(NH4)2PdCl6 (Fm-3m): calculated and measured properties

Density. Calculations give 2.59 g/cm³ with r²SCAN+rVV10 and 2.58 g/cm³ with HSE06+D3. Experiment gives 2.418 g/cm³ (I1_1 cubic) and 2.42 g/cm³ (288 to 298 K).

Formation energy. Calculations give -0.677 eV/atom with HSE06+D3 and -0.719 eV/atom with r²SCAN+rVV10. Experiment gives -244.2 kcal/mol, or -0.6229 eV/atom (formation enthalpy).